- non-crystalline As₄₇Se₅₃: r2SCAN meta-GGA (remark: a learned potential made the glass) low-frequency dielectric constant 10.9
- non-crystalline 66.7SrO-33.3Ta₂O₅ (mol%): r2SCAN+rVV10 (remark: a learned potential made the glass) density 6.337 g/cm^3, elastic modulus 70.2 GPa, mean cation coordination number 6.21, average bond length d_avg 2.297 Å, E_form -3.24 eV/atom
- amorphous In68Sn24Zr8 oxide: r2SCAN with HSE06's shift (remark: a learned potential made the glass) refractive index (633 nm) 2.114
- non-crystalline 54ZrO₂-35SiO₂-11HfO₂ (mol%): r2SCAN with HSE06's shift (remark: a learned potential made the glass) calculated optical band gap E_g from the Tauc plot 5.39 eV, refractive index (633 nm) 1.957
- non-crystalline Si₀.₆₂B₀.₃₈O₀.₈₈₆N₀.₆₁₆: r2SCAN meta-GGA (remark: a learned potential made the glass) low-frequency dielectric constant 5.04
- amorphous Al56La30Hf14 oxynitride with 13% N: r2SCAN+rVV10 (remark: a learned potential made the glass) density 5.251 g/cm^3, elastic modulus 112 GPa, mean cation coordination number 5.21, average bond length d_avg 2.130 Å, E_form -3.19 eV/atom
- non-crystalline Si₀.₆Al₀.₂₈B₀.₁₂O₁.₃₅₄N₀.₂₉₇: r2SCAN+rVV10 (remark: a learned potential made the glass) density 2.576 g/cm^3, elastic modulus 104 GPa, mean cation coordination number 3.92, average bond length d_avg 1.671 Å, E_form -2.56 eV/atom
- amorphous Hf42Sc28Al22Zr8 oxynitride with 22% N: r2SCAN meta-GGA (remark: a learned potential made the glass) low-frequency dielectric constant 20.4
- non-crystalline 44.3La₂O₃-19.7Ta₂O₅-36.1ZrO₂ (mol%): r2SCAN+rVV10 (remark: a learned potential made the glass) density 6.598 g/cm^3, elastic modulus 91.0 GPa, mean cation coordination number 6.65, average bond length d_avg 2.322 Å, E_form -3.60 eV/atom
- non-crystalline 52.8ZrO₂-22.7Al₂O₃-24.5HfO₂ (mol%): r2SCAN meta-GGA (remark: a learned potential made the glass) low-frequency dielectric constant 16.7
- non-crystalline Ge₃₁As₁₉Se₃₂Te₁₈: r2SCAN with HSE06's shift (remark: a learned potential made the glass) refractive index (1550 nm) 3.495
- non-crystalline Ge₂₂Te₅₅Se₂₃: r2SCAN with HSE06's shift (remark: a learned potential made the glass; this method failed a lab check: Tauc gap, between like materials) calculated optical band gap E_g from the Tauc plot 0.853 eV
- non-crystalline 48GeO₂-52TeO₂ (mol%): r2SCAN+rVV10 (remark: a learned potential made the glass) density 4.921 g/cm^3, elastic modulus 50.1 GPa, mean cation coordination number 4.19, average bond length d_avg 1.865 Å, E_form -1.38 eV/atom
- non-crystalline 41ZnO-30GeO₂-29SnO₂ (mol%): r2SCAN+rVV10 (remark: a learned potential made the glass) density 5.626 g/cm^3, elastic modulus 105 GPa, mean cation coordination number 4.93, average bond length d_avg 1.970 Å, E_form -1.70 eV/atom
- non-crystalline 78In₂O₃-22Ga₂O₃ (mol%): r2SCAN+rVV10 (remark: a learned potential made the glass) density 6.583 g/cm^3, elastic modulus 107 GPa, mean cation coordination number 5.46, average bond length d_avg 2.115 Å, E_form -1.82 eV/atom
- amorphous Co75Y25: r2SCAN meta-GGA (remark: a learned potential made the glass) density 7.066 g/cm^3, average CN 12.1, average bond length d_avg 2.774 Å, E_form 0.00554 eV/atom
- non-crystalline As₃₆Se₅₉S₅: r2SCAN with HSE06's shift (remark: a learned potential made the glass; this method failed a lab check: Tauc gap, between like materials) calculated optical band gap E_g from the Tauc plot 1.46 eV
- non-crystalline Si₇₂N₅H₂₃ (2.195 g/cm3): r2SCAN with HSE06's shift (remark: a learned potential made the glass; this method failed a lab check: refractive index) refractive index (633 nm) 3.644
- non-crystalline As₂₁Ge₂₀Se₃₉S₂₀: r2SCAN meta-GGA (remark: a learned potential made the glass) low-frequency dielectric constant 8.88
- non-crystalline 65.8SiO₂-24.8La₂O₃-9.4Al₂O₃ (mol%): a learned potential density 4.021 g/cm^3, number density 68.64 atoms/nm³, mean cation coordination number 5.212
- a-W₆₆B₃₄: r2SCAN meta-GGA (remark: a learned potential made the glass) density 16.29 g/cm^3, average CN 11.7, average bond length d_avg 2.629 Å, E_form 0.0582 eV/atom
- amorphous Ta64Zr15Ba13Si8 oxide: r2SCAN+rVV10 (remark: a learned potential made the glass) density 6.791 g/cm^3, elastic modulus 88.2 GPa, mean cation coordination number 6.01, average bond length d_avg 2.127 Å, E_form -3.17 eV/atom
- non-crystalline 55SiO₂-40GeO₂-5TiO₂ (mol%): r2SCAN with HSE06's shift (remark: a learned potential made the glass) calculated optical band gap E_g from the Tauc plot 5.09 eV, refractive index (633 nm) 1.576
- amorphous Si57Ba18B13Y12 oxide: r2SCAN+rVV10 (remark: a learned potential made the glass) density 3.404 g/cm^3, elastic modulus 58.0 GPa, mean cation coordination number 4.87, average bond length d_avg 2.076 Å, E_form -3.12 eV/atom
- amorphous Ge44Ga19Te37: r2SCAN with HSE06's shift (remark: a learned potential made the glass) refractive index (1550 nm) 4.245
- non-crystalline Ge₄₉In₁₉Te₃₂: r2SCAN with HSE06's shift (remark: a learned potential made the glass) refractive index (1550 nm) 4.989
- non-crystalline Ge₇Se₆₉S₂₄: r2SCAN+rVV10 (remark: a learned potential made the glass) density 3.678 g/cm^3, elastic modulus 11.3 GPa, average CN 2.14, average bond length d_avg 2.299 Å, E_form 0.0366 eV/atom
- amorphous Si63B37 oxynitride with 52% N: r2SCAN+rVV10 (remark: a learned potential made the glass) density 2.433 g/cm^3, elastic modulus 124 GPa, mean cation coordination number 3.60, average bond length d_avg 1.612 Å, E_form -1.77 eV/atom
- amorphous Si65B27La8 oxynitride with 24% N: r2SCAN+rVV10 (remark: a learned potential made the glass) density 2.822 g/cm^3, elastic modulus 90.4 GPa, mean cation coordination number 3.91, average bond length d_avg 1.722 Å, E_form -2.42 eV/atom
- non-crystalline Ge₃₄Sb₂₇Se₃₉: r2SCAN with HSE06's shift (remark: a learned potential made the glass) refractive index (1550 nm) 4.440
- non-crystalline HfO₁.₁₀₆N₀.₅₉₆: r2SCAN+rVV10 (remark: a learned potential made the glass) density 10.01 g/cm^3, elastic modulus 165 GPa, mean cation coordination number 6.03, average bond length d_avg 2.129 Å, E_form -2.99 eV/atom
- non-crystalline 64.2HfO₂-32.1ZrO₂-3.6La₂O₃ (mol%): r2SCAN+rVV10 (remark: a learned potential made the glass) density 7.998 g/cm^3, elastic modulus 147 GPa, mean cation coordination number 6.55, average bond length d_avg 2.153 Å, E_form -3.71 eV/atom